Computed values

formula	symmetry	system	theory	result
orthorhombic ZnMg₃SeTe₃	Pmm2, #25	-	DFT-r2SCAN	mean atomic volume 30.6 Å³/atom
rhombohedral graphite (C)	R-3m	-3.6% biaxial strain in the (0001) plane, other dimensions held	DFT (LDA)	strain energy 100.5 meV/atom; mean biaxial stress (tension positive) -56.24 GPa
HfPtCuIn	F-43m	-	HISS	calculated energy gap 0.00 eV
rhombohedral Hf₃Mg₂	R3̄m, #166	-	vdW-DF-C09	N(E) within ~0.2 eV of E_F 1.264 states/eV per atom